Computed values

cubic TaIr3 (111) deposited on rhombohedral MoS2 (0001) by r2SCAN+rVV10 (remark: this method failed a lab check: work of separation) → interface separation energy 1.54 J/m2
hexagonal La (0001) deposited on cubic ZnSe2 (100) by r2SCAN+rVV10 → minimum atom–atom distance between film and substrate 2.96 Å, interface dipole Δ -0.74 eV
Ba(110) on LaAlO3(11−20) (rhombohedral perovskite structure) by r2SCAN+rVV10 with HSE06 band edges → n-type Schottky barrier height 0.74 eV
Ti3Hf on top of a-HfSiO4 by r2SCAN with HSE06 band edges (remark: a learned potential made the glass; doubtful) → p-type Schottky barrier height 4.881 eV
triclinic Fe3Al2Si3 (001) grown on rhombohedral ZnPdF6 (12-32) by r2SCAN+rVV10 with HSE06 band edges → valence band step from ZnPdF6 to Fe3Al2Si3 2.92 eV, conduction band step from ZnPdF6 to Fe3Al2Si3 0.02 eV
fcc Au (100) deposited on monoclinic NdSe2 (100) by r2SCAN+rVV10 (remark: this method failed a lab check: work of separation) → interface separation energy 1.20 J/m2
Hf2Pd–Si (110) interface by r2SCAN with HSE06 band edges (remark: this method failed its lab check) → n-type Schottky barrier height 0.31 eV, p-type Schottky barrier height 0.81 eV
cubic PbS (100) grown on tetragonal Ag2BaGeS4 (001) by r2SCAN+rVV10 with HSE06 band edges → valence band step from Ag2BaGeS4 to PbS 0.50 eV
amorphous Hf0.7Y0.3O1.85 on 4H-SiC by dielectric-dependent PBE0 (remark: a learned potential made the glass) → calculated electronic band gap of the insulating layer 6.188 eV
CoSi2 on Si(110), with segregated B by DFT (r2SCAN) → interface energy 1.21 J/m2
Y5Sn3–Ge (111) interface by DFT (r2SCAN) → interface energy -0.20 J/m2
Pm-3m Mg3NF3(100) on I4/mmm Ba2SnO4(001) by r2SCAN+rVV10 with HSE06 band edges → valence band step from Ba2SnO4 to Mg3NF3 0.39 eV, conduction band step from Ba2SnO4 to Mg3NF3 1.45 eV
In0.5Al0.5P on (001) In0.5Ga0.5P with As substitution for P at the interface, 1.55×10¹⁴ per cm² by hybrid DFT (HSE06) → ΔE (substituting for P in bulk In0.5Ga0.5P, relative to the main interface site) 0.00 eV, energy difference (P site in the 3rd atomic plane of In0.5Ga0.5P minus main interface site) 0.00 eV, site energy w.r.t. the main interface site (substituting for P, 1st In0.5Ga0.5P atomic layer) 0.03 eV, ΔE (substituting for P in bulk In0.5Al0.5P, relative to the main interface site) 0.05 eV
largely disordered HfRu on amorphous ZrO2 with 7 O/nm² between them by DFT (r2SCAN) (remark: a learned potential made the glass) → vacuum work function of the electrode cleaved from the insulator 4.231 eV
Fd-3m HfW2(111) on P42/mnm CrO2(101) by r2SCAN+rVV10 → interface separation energy 5.26 J/m2, minimum atom–atom distance between film and substrate 2.04 Å, Φ(HfW2) − Φ(CrO2) -2.07 eV
a-BaO/GaN interface by dielectric-dependent PBE0 (remark: a learned potential made the glass) → calculated electronic band gap of the insulating layer 3.696 eV
Rh (111)/ZrSiO4 (101) by r2SCAN+rVV10 with HSE06 band edges → n-type Schottky barrier height 3.50 eV
I4/mcm Fe2B(101) on P6/mmm LaCu2(10-11) by r2SCAN+rVV10 → interface separation energy 2.79 J/m2, minimum atom–atom distance between film and substrate 2.12 Å, Φ(Fe2B) − Φ(LaCu2) 1.10 eV
IrO2–β-Ga2O3 (100) interface by r2SCAN with HSE06 band edges (remark: this method failed its lab check) → n-type Schottky barrier height 1.76 eV, p-type Schottky barrier height 2.43 eV
Ag(111) on Mg2SiO4(100) (olivine structure) by r2SCAN+rVV10 (remark: this method failed a lab check: a work of adhesion's change between two substrates) → work of interfacial separation per unit area 0.74 J/m2, W_adh (upper limit 2 × metal surface energy) 0.74 J/m2, contact angle θ 114 degrees
InP/In0.875Ga0.125As0.625P0.375 on a (001) InP substrate by HSE06 + spin-orbit coupling → conduction band step from InP to In0.875Ga0.125As0.625P0.375 -0.296 eV, valence band step from In0.875Ga0.125As0.625P0.375 to InP -0.359 eV, calculated band gap of InP 1.384 eV, calculated band gap of In0.875Ga0.125As0.625P0.375 0.729 eV
monoclinic V2Se9 (110) deposited on zinc-blende BeTe (110) by r2SCAN+rVV10 → interface separation energy 0.33 J/m2, minimum atom–atom distance between film and substrate 2.20 Å, interface dipole Δ -0.23 eV
boron replacing germanium at the interface between NiGe(212) and Ge(001), 1.55×10¹⁴ per cm² by DFT (r2SCAN) (remark: the contact is strongly strained; an idealized interface; this method failed its lab check) → segregation energy relative to bulk germanium -0.36 eV, segregation energy from bulk NiGe -0.60 eV, impurity energy in bulk NiGe relative to bulk germanium 0.24 eV
B substituting for Si at the type-A NiSi2(111)/Si(111) interface, 1.95×10¹⁴ per cm² by hybrid DFT (HSE06) (remark: the Fermi level reaches a band edge; a lone dopant may differ; an idealized interface; the same calculation in r2SCAN failed its lab check) → ΦBn 1.13 eV, p-type Schottky barrier height 0.02 eV